{"compound": "amorphous SiO2 surface with an OH density of 4.1 nm⁻²", "system": "reaction Ru(tmm)(CO)3 → Ru(tmm)(CO)2* + CO (Ru(tmm)(CO)3 = tricarbonyl(trimethylenemethane)ruthenium) at a full inhibitor layer of (tert-butyl)(dimethylamino)dimethylsilane (bound by SiMe2(tBu)(NMe2) + H* → SiC6H15* + C2H7N; 2.1 per nm²), less one molecule per cell,, cell footprint 1.45 nm², gas pressure set to 10 Pa", "method": "transition-state theory on optB88-vdW//r2SCAN+rVV10", "remark": "not checked against measurements; one patch of a glass that a learned potential made; the slab has a lower form; with estimated vibrations", "log10 of the net turnover frequency in s⁻¹ at 150 °C, neglecting competing reactions": -12.0, "log10 of the net turnover frequency in s⁻¹ at 250 °C, neglecting competing reactions": -10.1, "log10 of the net turnover frequency in s⁻¹ at 350 °C, neglecting competing reactions": -8.7}
{"compound": "bare copper(111)", "system": "reaction Ru(EtCp)2 → Ru(EtCp)* + EtCp* (Ru(EtCp)2 = bis(ethylcyclopentadienyl)ruthenium) at a full inhibitor layer of benzenethiol (bound by PhSH → C6H5S* + ½ H2; 5.4 per nm²), cell footprint 1.48 nm², gas pressure set to 10 Pa", "method": "transition-state theory on rev-vdW-DF2//r2SCAN+rVV10", "remark": "not checked against measurements; a surface atom is drawn up, over an unknown barrier; from a constrained structure, not a true saddle; the final products' energy is unknown; with estimated vibrations", "log10 of the net turnover frequency in s⁻¹ at 150 °C, neglecting competing reactions": -38.6, "log10 of the net turnover frequency in s⁻¹ at 250 °C, neglecting competing reactions": -31.3, "log10 of the net turnover frequency in s⁻¹ at 350 °C, neglecting competing reactions": -26.3}
{"compound": "bare ruthenium(0001)", "system": "reaction HfCp(NMe2)3 → Hf(C5H5)(NMe2)2* + NMe2* (HfCp(NMe2)3 = (cyclopentadienyl)tris(dimethylamido)hafnium) at a full inhibitor layer of benzenethiol (bound by PhSH → C6H5* + S* + ½ H2; 1.9 per nm²), cell footprint 1.57 nm², gas pressure set to 10 Pa", "method": "transition-state theory on optB88-vdW//r2SCAN+rVV10", "remark": "not checked against measurements; from a constrained structure, not a true saddle; the inhibitors move aside, over an unknown barrier; the product can fall back, so it assumes a further step that takes 1 s; with estimated vibrations", "log10 of the net turnover frequency in s⁻¹ at 150 °C, neglecting competing reactions": -14.7, "log10 of the net turnover frequency in s⁻¹ at 250 °C, neglecting competing reactions": -15.8, "log10 of the net turnover frequency in s⁻¹ at 350 °C, neglecting competing reactions": -16.5}
{"compound": "amorphous HfO2 surface with an OH density of 6.7 nm⁻²", "system": "reaction HfCl4 → HfCl3* + Cl* at a full inhibitor layer of benzenethiol (bound by PhSH + OH* → C6H5S* + H2O; 4.2 per nm²), cell footprint 1.19 nm², gas pressure set to 10 Pa", "method": "transition-state theory on ωB97M-V//r2SCAN+rVV10", "remark": "not checked against measurements; one patch of a glass that a learned potential made; the product can fall back, so it assumes a further step that takes 1 s; with estimated vibrations", "log10 of the net turnover frequency in s⁻¹ at 150 °C, neglecting competing reactions": -13.9, "log10 of the net turnover frequency in s⁻¹ at 250 °C, neglecting competing reactions": -13.8, "log10 of the net turnover frequency in s⁻¹ at 350 °C, neglecting competing reactions": -13.7}